DFT results

When gaseous Fe(CO)2⁺ (cation of: dicarbonyliron) is calculated with ωB97M-V//ωB97X-D3(BJ), the lowest-energy spin multiplicity is 4.